Computed values

At the r²SCAN+rVV10 level, tetragonal LiY₂Ru (P4/mmm, No. 123) shows a net magnetic moment μ of 0.00 Bohr magnetons per atom.

At the r²SCAN+rVV10 level, orthorhombic CsZnScTe₃ (Cmcm, No. 63) shows a theoretical density of 5.18 g/cm3, an energy above the lowest-energy combination of other phases of -25 meV/atom and an E_coh of 3.56 eV/atom.

At the r2SCAN level, AgNiF4 (Cmmm) shows a cell volume per atom of 12.7 Å³/atom.

At the PBEsol+U level, a hole carrier in the corundum phase of In₂O₃ with applied lattice strains of 0% and −2% shows a polaron binding energy of 0.826 eV, a polaron hopping barrier of 0.423 eV and an optical trap depth of 2.14 eV.

At the r2SCAN level, SmCu2Si2 (I4/mmm) shows a ΔH_f of -0.64 eV/atom.

According to PBE, the monoclinic MgPt₈Ag (001) surface (C2/m, No. 12) has a surface energy γ of 1.17 J/m².

According to r2SCAN, orthorhombic TbAsS (Pnma, No. 62) has a ΔH_f of -1.82 eV/atom.

At the G0W0@r²SCAN level, rhombohedral CsGeCl3 (R3m) (start: r²SCAN) shows a smallest direct quasiparticle gap from G0W0 on top of r2SCAN of 3.38 eV and a difference between the direct and fundamental band gaps (G0W0 from r2SCAN) of 0.00 eV.